Simulation summary

crystal  symmetry  case  functional  electron affinity (EA) [eV]
LiBeP  P4/nmm, No. 129  (001) slab, terminated by Li over P, from the bulk band edges  HSE06  1.62